First-principles data

one extra Y atom in phosphosilicate glass whose P:Si atomic ratio is 1:8, charge state +2, E$_{F}$ at midgap, averaged over the lowest-energy site of each cell | r²SCAN+rVV10 on r²SCAN geometries (remark: not checked against measurements; the glass is a bond-switching model; charge or spin leaves the guest in some cells; an electronic state is unsure) | solution energy (against bulk Y): -1.37 eV | solution energy (against a free Y atom): -5.71 eV
initially bare Al(111), then modified (added O: 4.8 per nm²), recoil ejection of O from the surface, kick along the outward normal to the O atom, which has 3 O-Al bonds to the surface and lies 0.01 Å below the highest atom, 0.83 nm² cell at 0 K, one trajectory after a recoil of 9.763 eV | r²SCAN molecular dynamics | kinetic energy of the O along the normal (at 60.09 fs): 1.01 eV | kinetic energy of the O along the normal (at 76.22 fs): 0.71 eV | kinetic energy of the O along the normal (at 94.17 fs): 0.52 eV | kinetic energy of the O along the normal (at 115.17 fs): 0.36 eV
H$_{3}$PO$_{4}$-assisted Si(NH$_{2}$)$_{3}$-NH$_{2}$ + H2O reaction (aqueous Si–N cleavage, silicon nitride cluster model), 3 extra explicit H2O, [etchant] = 1 M, associative pathway | LC-ωPBE-D3(BJ)/SMD//B3LYP-D4 (remark: this method missed its lab check; ωB97M-V's Si-N barriers are far below those from measured etch rates) | Gibbs energy barrier at 25 °C (largest rise from the reactants or any minimum reached first): 39.8 kJ/mol | log10 of the Eyring rate per bond in s⁻¹ (25 °C, 1 mol/L of etchant): 5.8
wurtzite AlN (space group P63mc), Si on Al's site next to a vacancy of Al, charge 0, spin 1, about C1 symmetry | r²SCAN on HSE06 geometries | net spin on all the Al atoms: 0.01 electrons | net spin on all the N atoms: 1.99 electrons | net spin on all the Si atoms: 0.00 electrons
hydroxylated wurtzite ZnO(0001), with 5.6 bridging OH per nm², surface Zn atom (bonded to 4 O; 1.2 Å below the adsorbate-free surface's top heavy atom; one of 4 alike) beside reacted SiH2Cl2 (split into ClH2Si (on O) and Cl (on Zn)), coverage 0.92 per nm² | r²SCAN ΔSCF on r²SCAN+rVV10 geometries (remark: its lab check passed, but had no case like this; the slab has an unscreened polarization field; other products may be lower) | final-state (screening) part of the Zn 2p3/2 shift (relative to the substrate's own line): 0.20 eV
aqueous cleavage of the Si-N bond of SiCl(OH)2-NHSiH3 (a cluster model of nitride with leftover Cl) by OH⁻ with N(CH3)4⁺, reactants plus 3 explicit H2O, preformed etchant complex conc. 1 M, associative mechanism | PBE0-D3(BJ)/SMD//B3LYP-D4 (remark: this method missed its lab check; the change with temperature is unreliable; ωB97M-V's Si-N barriers are far below those from measured etch rates) | log10 of the Eyring rate per bond in s⁻¹ (80 °C, 1 mol/L of preassociated etchant): 2.2
diffusion of the pair of substitutional S and a vacancy on Sc sites along the Σ5 (210)[001] symmetric tilt grain boundary in L12 Al3Sc | r²SCAN (remark: not checked against measurements; a path might leave an antisite behind; may depend on the cell's width; a lower path may exist) | migration barrier (along [001]): 1.70 eV | migration barrier in the easiest direction minus the bulk's: -1.52 eV | migration barrier in the easiest direction minus the bulk's, plus the segregation energy: -2.84 eV
pristine am-Al$_{2}$O$_{3}$ surface, C atom (bonded to 3 H and C) of intact adsorbed EtOH, adsorbed at an areal density of 0.90/nm² | r²SCAN ΔSCF on r²SCAN+rVV10 geometries (remark: one small patch, and a learned potential made the glass; at best metastable, as a reacted form is lower) | core-level C 1s binding energy (from the vacuum level of the adsorbate-free surface, calibrated to one measured line): 291.23 eV
monoclinic HfO2 (space group P21/c), Sn on Hf's site next to W on Hf's site, charge -2, spin 1, about C1 symmetry, nucleus: O with 3 Hf at 2.08 to 2.35 Å and 1 W at 2.21 Å, 2.21 Å from the atom with the most spin | r²SCAN on HSE06 geometries (remark: in a test radical the isotropic part was over 25% off the all-electron value) | isotropic ¹⁷O hyperfine coupling a: -3.17 MHz | axial ¹⁷O hyperfine coupling b (A∥ = a + 2b): -2.18 MHz
aqueous reaction HOOCCOOH + W(O)2(OH)(OW(O)2(OH)) → W(O)2(OH)(OC(O)(C(O)(OH))) + W(O)2(OH)2, 1 M in pure H2O, no dissociation, no explicit solvent waters | PBE0-D3(BJ)/SMD//B3LYP-D4 (remark: checked against only a few measurements) | Gibbs energy of reaction at 25 °C: 34.6 kJ/mol
O vacancy plus F close to the interface between amorphous Al$_{2}$O$_{3}$ and a WSe$_{2}$ monolayer, 1.7 Å into the a-Al$_{2}$O$_{3}$ from interface 1 | HSE06+D3(BJ) (remark: one site in one model; a lower structure may be missing; not checked against measurements) | binding energy (positive if bound) relative to a free F atom (Fermi level at the VBM of monolayer WSe2): 6.59 eV
AuAl2 (space group Fm-3m), In migration by the vacancy mechanism, on Al's site, paired with a vacancy of Al | PBEsol on r²SCAN geometries (remark: the same calculation in r2SCAN missed its lab check) | activation energy of diffusion at a fixed vacancy concentration: 0.78 eV